{"compound": "Cl-covered Si(001)-2×1", "system": "neutral N atom on Si's site, 2.36 nm² cell", "method": "r2SCAN+rVV10", "mean length of the N atom's bonds to the host (in the ninth atomic layer) [Å]": 1.85, "mean length of the N atom's bonds to the host (in the top atomic layer, without that site's Cl) [Å]": 1.81}